Calculated properties

r²SCAN + T-matrix and Boltzmann transport gives indium-site cobalt (Co_{In}) in bixbyite In2O3 (In site with S6 symmetry, neutral charge state) (remark: this method missed its lab check) a lattice thermal conductivity (LTC) with 1 × 10^17 defects/cm^3 at T = 300 K of 13.4 W/(m·K), a κ_lat(300 K) at a defect concentration of 1×10¹⁸ cm⁻³ of 13.4 W/(m·K), a lattice heat conductivity for 1 × 10¹⁹ defects per cubic centimeter at 300 K of 13.4 W/(m·K), a lattice thermal conductivity (LTC) with 1 × 10^20 defects/cm^3 at T = 300 K of 12.7 W/(m·K) and a phonon thermal conductivity at 300 K and a defect density of 1 × 10²¹ cm⁻³ of 9.86 W/(m·K).

PBEsol (partly with r²SCAN force constants) + T-matrix and Boltzmann transport predicts that carbon-site oxygen (O_{C}) in 4H-SiC (#186) (4H, hexagonal C site, charge state +1, 1 unpaired electron, defect concentration 1×10²⁰ cm⁻³, free-carrier scattering neglected) (remark: the same calculation in r2SCAN missed its lab check on dopants that give free carriers; the defect's scattering is probably a little low; leaves out scattering by the defect's spin or reorientation; from a small supercell, whose images affect the defect strongly) has a κ_lat perpendicular to c at 300 K of 183 W/(m·K) and a lattice thermal conductivity along the c axis at 300 K of 175 W/(m·K).

r²SCAN + T-matrix and Boltzmann transport gives phosphorus-site silicon (Si_{P}) in InP (defects of charge -1 at 1 × 10²⁰ cm⁻³, no scattering by free electrons or holes) (remark: this method missed its lab check on dopants that give free carriers; the change in the bonds probably reaches beyond the atoms calculated) a lattice thermal conductivity κ_L at 300 K in the mass-only approximation for defect scattering of 64.1 W/(m·K).

HSE06 (partly with r²SCAN force constants) + T-matrix and Boltzmann transport gives Li on Ga's site in β-Ga2O3 (C2/m) (tetrahedral Ga site, charge -2, no free-carrier scattering, 1e20 defects/cm³, averaged over directions) (remark: the same calculation in r2SCAN missed its lab check on dopants that give free carriers; the defect's scattering is probably a little low; the change in the bonds probably reaches beyond the atoms calculated) a κ_lat at 300 K with the defect modeled as a pure force-constant perturbation of 14.0 W/(m·K).